Computed values

We ran HSE06 on a F–Fe defect pair (F_{N}–Fe_{Ga}) in wurtzite gallium mononitride (P6₃mc) (charge +1, spin 2, about Cs symmetry, nucleus: Ga with 4 N at 1.92 to 1.96 Å, 3.21 Å from the atom with the most spin, mean of 2 alike) (remark: the isotropic part lacks core polarization) and found that its isotropic hf interaction constant a of ⁶⁹Ga is 13.4 MHz and its b(⁶⁹Ga) (axial hf term, A∥ = a + 2b) is 1.13 MHz.